vanadium(III) bromide (P-31m, No. 162), double counting: fixed, kelvin: 600 by PBEsol+DMFT at 600 K with a fixed double counting, paramagnetic → max. long-lived local moment m_z (DMFT, PM phase) 2.1 Bohr magnetons, largest equal-time local moment along one axis in DMFT 2.39 Bohr magnetons